With DFT (r2SCAN), we obtain for the point defect O_As in GaAs (total magnetic moment 1 μB for q = 0 and 0 μB for q = -1) (remark: one charge is never the lowest (negative U); one vibration describes it poorly; such values missed their lab check) a ħω_eff, charge state q = 0, along the 0/-1 configuration coordinate of 14 meV, a S (q = -1, from the q = 0 geometry) of 25 and a ħω_eff, charge state q = -1, along the 0/-1 configuration coordinate of 18 meV.
With DD-r2SCAN, we obtain for the point defect v_Ti in anatase (TiO2) (total magnetic moment 1 μB for q = -3 and 0 μB for q = -4) (remark: one charge is never the lowest (negative U); such values missed their lab check) a ħω_eff, charge state q = -3, along the -3/-4 configuration coordinate of 42 meV, a lattice relaxation energy in charge state -4, starting from the relaxed structure of charge state -3 of 1.66 eV, a S (q = -4, from the q = -3 geometry) of 30, a ħω_eff, charge state q = -4, along the -3/-4 configuration coordinate of 51 meV and an emission FWHM at 0 K for electron capture in charge state -3 of 0.69 eV.
With DFT (r2SCAN), we obtain for the Be_Ga–v_Ga pair in GaN (total magnetic moment 2 μB for q = +2 and 1 μB for q = +1) (remark: the same atoms are lower as another defect; such values missed their lab check) a ħω_eff, charge state q = +2, along the +2/+1 configuration coordinate of 33 meV, a lattice relaxation energy in charge state +1, starting from the relaxed structure of charge state +2 of 0.59 eV, a S (q = +1, from the q = +2 geometry) of 15, a ħω_eff, charge state q = +1, along the +2/+1 configuration coordinate of 33 meV and an emission FWHM at 0 K for electron capture in charge state +2 of 0.38 eV.
With hybrid DFT (HSE06), we obtain for the point defect Al_Si in β-SiC (total magnetic moment 1 μB for q = 0 and 0 μB for q = -1) (remark: such values missed their lab check) a ħω_eff, charge state q = 0, along the 0/-1 configuration coordinate of 50 meV, a lattice relaxation energy in charge state -1, starting from the relaxed structure of charge state 0 of 0.30 eV, a S (q = -1, from the q = 0 geometry) of 3.7, a ħω_eff, charge state q = -1, along the 0/-1 configuration coordinate of 72 meV and an emission FWHM at 0 K for electron capture in charge state 0 of 0.41 eV.